Calculated properties

Crystal; Symmetry; Method; Density [g/cm³]; Energy above competing phases [meV/atom]; Cohesive energy [eV/atom]; States at Fermi level [per eV per atom]
Ta2VPN; Cmcm; r²SCAN; 11.78; 125; 6.72; 0.58